[r2SCAN with semicore states] a-InGaZnO₄ (cooling rate 270 K/ps), O atom (bonded to 1 In, 2 Ga and 1 Zn at 1.91 to 2.42 Å), quenched, defect-free, sample ID 7 (remark: such values missed their lab check; a learned potential made the glass): C_Q (e²qQ/h) of ¹⁷O = -2.59 MHz